monoclinic Cs₂MnU₂Te₆ (C2/m) by r2SCAN+rVV10 → avg. Bader charge (Cs) 0.78 e, avg. Bader charge (Mn) 1.05 e, avg. Bader charge (U) 1.76 e, avg. Bader charge (Te) -1.02 e
tetragonal Au₇GeBi₂ (P4̄m2) by DFT (r2SCAN) → energy width ΔE of the hyperbolic window 0.00 eV, mean imaginary dielectric constant ε₂ due to interband transitions at wavelengths of 800 to 2500 nm 75
tetragonal Hf₂Ni₂Ga (P4/mbm) by DFT (r2SCAN) → absorptive part of the interband relative permittivity at 3 eV 16, absorptive part of the interband relative permittivity at 5 eV 10
La2Rh4GaAs3 (P-4m2) by DFT (r2SCAN) → ħω_p 3.12 eV, r.m.s. Fermi speed 3.33 ×10⁵ m/s, ρ0λ product 18.2 ×10⁻¹⁶ Ω m², smallest intraband plasma frequency 1.55 eV, max. plasma freq. 3.66 eV, resistivity × MFP along the best axis 13.3 ×10⁻¹⁶ Ω m²
IrAs3O9 (P-1) by DFT (r2SCAN) → m*h (3° off [011]) 1.7 m₀, hole effective mass at 10° from the a* axis 19 m₀
TlAgMnBr4 (P21/m) by r2SCAN+U+rVV10 → avg. Bader charge (Tl) 0.73 e, avg. Bader charge (Ag) 0.50 e, avg. Bader charge (Mn) 1.29 e, avg. Bader charge (Br) -0.63 e
orthorhombic Rb₄P₂₁I (Cmcm) by r2SCAN+rVV10 shifted to the HSE06 gap → long-wavelength index of refraction 2.46, high-frequency dielectric constant 6.07, refractive index at 589 nm 2.68, zero-frequency electronic birefringence Δn(0) 0.231, birefringence at 589 nm 0.287, photon energy hν at the 1 per micron onset of direct absorption 2.46 eV
YNi2Rh3 (P6/mmm) by DFT (r2SCAN) → Ni–Rh nearest-neighbor distance 2.49 Å, Y–Ni nearest-neighbor distance 2.98 Å
V7Zn (R-3m) by DFT (r2SCAN) → bulk modulus 135 GPa
orthorhombic Ba₃CrN₄ (Pnma) by r2SCAN shifted to the HSE06 gap → na(589 nm) 2.74, refractive index along the b axis at 589 nm 2.75, refractive index at 589 nm for light polarized along c 2.71
monoclinic Cs₂TlYCl₆ (P2₁/c) by r2SCAN shifted to the HSE06 gap + SOC → photon energy hν at the 1 per micron onset of direct absorption 4.94 eV, calculated E_onset − Eg 0.04 eV, photon energy hν at the 10 per micron onset of direct absorption 5.14 eV, direct absorption coefficient at 589 nm 0.00 per μm, theoretical maximum power conversion efficiency of a 0.5 μm thick solar cell from direct absorption 0.0 %
tetragonal La₅Ga₂Si (I4/mcm) by DFT (r2SCAN) → magnetization 0.020 T, spin polarization at EF -11 %
Sc3Zn3C (Fd-3m) by DFT (r2SCAN) → volume per atom 16 Å³/atom
monoclinic Sr₃Cr₂O₈ (C2) by r2SCAN+U → electron effective mass at 2° from the a axis 4.6 m₀, electron effective mass along a direction 2° from the reciprocal axis c* 10 m₀, me*[010] 11 m₀
Ba2BiI (R-3m) by r2SCAN+rVV10 → electron effective mass m* 0.39 m₀
orthorhombic Mg₂NiIrGe₂ (Ibam) by DFT (r2SCAN) → Ni–Ge nearest-neighbor distance 2.43 Å, Ir–Ge nearest-neighbor distance 2.51 Å, Mg–Ge nearest-neighbor distance 2.75 Å